First-principles data

We ran PET-OMat-S (machine-learned potential) on ScCu2Al3 (P6/mmm) and found that its bulk modulus is 98 GPa.